When an O atom (bonded to 1 In, 1 Ga and 2 Zn; 2.46 Å from the defect) at interstitial H (charge +1; as a hydroxyl; nearest metals Zn at 2.4 Å, Ga at 2.6 Å, Ga at 2.6 Å, In at 3.1 Å and Zn at 3.2 Å) in InGaZnO4 (amorphous, low density, 5.53 g/cm³) is calculated with r²SCAN (remark: such values missed their lab check; a learned potential made the glass), the quadrupole coupling C_Q of ¹⁷O is -3.34 MHz and the field-gradient asymmetry η is 0.82.

We ran r²SCAN+rVV10 on a ferroelectric Pca2_1 Hf0.5Zr0.5O2(001) film sandwiched between Hf(0001) electrodes under short-circuit conditions (8 cation planes thick, ordered alloy, hcp Hf strained to fit the film, abrupt single-domain model, polarization counted from cubic fluorite, at the interface that the polarization points away from) (remark: not checked against measurements; the electrode is strained by up to 5.1%) and found that its distance from the film's outermost cations to the electrode's first plane is 2.90 Å, its buckling of the electrode's first plane is 0.34 Å, its Bader charge of the nearer half of the electrode is 5.83 e/nm², its mean Bader charge of the film's outermost O is -1.39 e and its greatest height of the film's O beyond its outermost cations is 1.74 Å.

We ran r²SCAN on a Ga atom (neighbours O at 1.83, 1.87, 1.88, 1.98 and 2.22 Å; nearest metal Ga at 3.09 Å) in amorphous In-Ga oxide (In:Ga = 1:1) (defect-free, quenched sample 2) (remark: not checked against measurements; a learned potential made the glass) and found that its initial-state Ga 1s binding-energy shift (relative to its element's mean in the defect-free film) is -0.12 eV.

When the gas-phase dissociative electron attachment e⁻ + TeMe(SH) → TeMe⁻ + SH is calculated with B2GP-PLYP-D3(BJ)//ωB97X-D3(BJ) (remark: not checked against measurements), the thermochemical threshold energy at 0 K is 0.56 eV.

We ran r²SCAN on wurtzite Zn0.67Mg0.33O doped with 4.17% Sr on the cation sites (zero stress, one Zn30Mg16Sr2O48 special quasirandom structure (SQS), single-domain) (remark: the same calculation in r2SCAN+rVV10 missed its lab check) and found that its piezoelectric constant d33 is 16.4 pm/V, its piezoelectric constant d31 is -7.4 pm/V, its piezoelectric constant d15 is -11.1 pm/V and its piezoelectric constant d33,f of a clamped film (along c) is 8.03 pm/V.

We ran PBE0-D3(BJ)//ωB97X-D3(BJ) on the gas-phase dissociative electron attachment e⁻ + MoO2Cl(OiPr) → MoO2(OiPr)⁻ + Cl (remark: not checked against measurements) and found that its thermochemical threshold energy at 0 K is 2.65 eV.

We ran transition-state theory on optB88-vdW//r²SCAN+rVV10 on MoCl5 adsorbed on a full inhibitor layer of trimethoxy(propyl)silane (bound by Si(nPr)(OMe)3 → SiC5H13O2* + CH2O* + ½ H2; 2.0 per nm²) on clean (110) surface of molybdenum (1.54 nm² supercell) (remark: not checked against measurements; the adsorbed precursor is ionized, so this holds only at about one per cell; with estimated vibrations) and found that its Arrhenius activation energy of molecular desorption (400 °C) is 1.93 eV, its log10 of the rate constant of molecular desorption in s⁻¹ (250 °C) is -1.7, its log10 of the rate constant of molecular desorption in s⁻¹ (400 °C) is 2.4 and its log10 of the rate constant of molecular desorption in s⁻¹ (550 °C) is 5.0.

When the cubic stacking inclusion, four layers thick, on (0001) in silicon carbide (P63mc) (both interfaces combined) is calculated with LDA on r²SCAN geometries, the step in an electron's potential energy across the fault (going towards the cation face) is -0.501 eV.

When the gas-phase DEA reaction MoOCl(OH) + e⁻ → MoCl(OH) + O⁻ is calculated with ωB97M-V//ωB97X-D3(BJ) (remark: not checked against measurements), the thermochemical threshold energy at 0 K is 5.12 eV.

We ran ωB97X-D3(BJ) on gaseous PCl2(SMe)⁻ (doublet, anion of: dichloro(methanethiolato)phosphine) and found that its zero-point energy is 1.135 eV, its lowest harmonic wavenumber is 22 cm-1 and its highest harmonic wavenumber is 3189 cm-1.

We ran HSE on the point defect Mn_Hf in monoclinic hafnia (P21/c) (overall spin moment 4 μB when the defect charge is -1, 5 μB when it is -2) (remark: the host also self-traps holes; such energies were too low in their lab check) and found that its vertical emission energy if radiative (hole capture at charge -2) is 1.46 eV and its vertical photoionization energy (hole release from charge -1) is 4.46 eV.

When S at the Σ5 (001) twist grain boundary in fcc Rh (Γ = 1/0.72 atoms/nm²) is calculated with r²SCAN (remark: not checked against measurements), the free-surface segregation energy from a substitutional site in bulk Rh (negative if bound) (solute left where the cleavage finds it) is -3.47 eV.